Computed values

[DFT (PBEsol)] tetragonal CuCo3 (P4/mmm), (110) slab, 3.5-Å-thick slab: E_vac − EF = 4.8 eV
[hybrid DFT (HSE06)] orthorhombic Ga2IrLa5 (Pbam), (100) slab, 19.8-Å-thick slab: E_vac − EF = 2.4 eV
[DFT (r2SCAN)] Sc4Co2Cu (R-3m), (0001) surface, 21.1 Å film: E_vac − EF = 2.8 eV
[HSE12] ZrPd5Ag2 (I4/mmm), (100) surface, 10.1 Å film (remark: doubtful): E_vac − EF = 4.4 eV
[HISS] tetragonal Au5ScY4 (P4/mmm), (110) slab, 9.9-Å-thick slab: E_vac − EF = 3.5 eV
[DFT (PBEsol)] tetragonal Cu4NiRh (P4/mmm), (110) slab, 3.6-Å-thick slab: E_vac − EF = 5.0 eV
[r2SCAN+rVV10] BaNiSi (Cmce), (001) surface, 11.3 Å film: E_vac − EF = 3.9 eV
[optB88-vdW] rhombohedral ZnV2N (R-3m), (11-20) slab, 5.7-Å-thick slab: E_vac − EF = 3.5 eV